Calculated properties

Mg₂ZnO₃ in I4/mmm, uniaxial ε_[110] = +2.4%, ε⊥ = 0 by mBJ => calculated band gap 4.19 eV
Mg₃Pt₂Au in P4/mmm, (110)-plane biaxial strain: +0.75% by HSE06 hybrid DFT => calculated band gap 0.00 eV
ZrTiGe in I4/mmm by HISS => calculated band gap 0.00 eV
ZnB₂SiO₆ in R3̄ by r2SCAN meta-GGA => calculated band gap 6.04 eV
Ta₂NbIr in Fm3̄m by GGA-PBEsol => calculated band gap 0.00 eV
H₂Hg₂O₃ in P3̄m1 by rVV10 => calculated band gap 0.00 eV
Cu₂Zn₃O₅ in R3m by HSE06 hybrid DFT => calculated band gap 0.00 eV
ScIn₃ in I4/mmm by DFT-LDA => calculated band gap 0.00 eV